TaCaN2 (space group R-3m, No. 166) by r²SCAN -> incompressibility 215 GPa
Sc2Zr5O13 (space group R3) by an optimally tuned hybrid (PBE-based, with a spin-orbit correction) -> calculated Eg^dir − Eg (optimally tuned hybrid) 0.11 eV
Pd2CaAs2 (space group I4/mmm, No. 139) by r²SCAN -> volume per atom 19.0 A^3/atom
BaLi2I4 (space group I-42d, No. 122) by r²SCAN -> modulus of rigidity (G) 6 GPa, modulus of elasticity 16 GPa
Hg2P3Cl (space group C2/c), gap: own, wavelength: 1550, thickness: 500 by r²SCAN with independent particles and r²SCAN+rVV10's gap, where absorption reaches 1 per μm (remark: by direct transitions alone, 0.54 eV above the indirect gap) -> absorption onset (α = 1 μm⁻¹) 1.91 eV
Ba5SbI4 (space group I4/m, No. 87) by r²SCAN+rVV10 -> spin polarization of the current (negative for minority spin) 0.00 %, rms group velocity of electrons at the Fermi energy 6.31 10⁵ m/s, min. plasma freq. over all directions 3.35 eV, electron mean free path–resistivity product λρ_0 25.6 10⁻¹⁶ Ω m², ρλ along the best axis 21.1 10⁻¹⁶ Ω m², ρ × λ (worst-case axis) 28.6 10⁻¹⁶ Ω m²
lanthanum stannate (space group Fd-3m, No. 227) by Boltzmann equation in r²SCAN -> coherence fraction κC/(κP + κC) at 300 K from r2SCAN BTE calculations 5.86 %, max-to-min anisotropy ratio of the phonon thermal conductivity at 300 K from r²SCAN BTE calculations 1.00, smallest principal value of the lattice thermal conductivity tensor at 300 K from the Boltzmann transport equation with r²SCAN 7.23 W/(m·K), mean relative phonon linewidth at 300 K (r2SCAN) 2.1 %, isotropic average of the lattice thermal conductivity tensor at 300 K (Boltzmann transport, r2SCAN meta-GGA) 7.23 W/(m·K)
BeDyCsTe3 (space group Cmcm, No. 63) by r²SCAN -> max. principal κL (300 K, BTE, r2SCAN) 1.34 W/(m·K)
LuCuO2 (space group P63/mmc) by r²SCAN -> mass density 7.76 g/cm³, ΔE vs. competing phases 31 meV per atom, cohesive energy 6.05 eV per atom
Cu3HfTe4 (space group P-43m) by the Boltzmann equation for a metal (r²SCAN, scaled by Ziman's formula, with PBEsol's spin-orbit correction) -> phonon-limited resistivity at 77 K from the Ziman formula (r2SCAN, including any spin-orbit correction) 19.62 μΩ-cm
SrAg4Ge2 (space group Cmmm), (150) surface by r²SCAN -> γ_surf 0.81 J/m^2
MoYN3 (space group C2/c, No. 15) by r²SCAN+rVV10 -> incompressibility 73 GPa
Rh2HoGe2 (space group I4/mmm, No. 139) by r²SCAN -> modulus of rigidity (G) 71 GPa, modulus of elasticity 183 GPa
Mg2Ge2AsP3 (space group C2, No. 5) by r²SCAN+rVV10 -> mass density 3.34 g/cm³, ΔE vs. competing phases 14 meV per atom, cohesive energy 3.56 eV per atom
silver zinc tin sulfide (space group I-42m, No. 121), temperature: 300 by Boltzmann equation in r²SCAN -> isotropic average of the lattice thermal conductivity tensor at 300 K (Boltzmann transport, r2SCAN meta-GGA) 1.32 W/(m·K), smallest principal value of the lattice thermal conductivity tensor at 300 K from the Boltzmann transport equation with r²SCAN 0.77 W/(m·K), max-to-min anisotropy ratio of the phonon thermal conductivity at 300 K from r²SCAN BTE calculations 2.07, mean relative phonon linewidth at 300 K (BTE, r2SCAN) 4.05 %, coherence fraction κC/(κP + κC) at 300 K from r2SCAN BTE calculations 9.52 %
PdBaS2 (space group Cmcm, No. 63) by HSE06+D3 -> ΔEf -1.47 eV per atom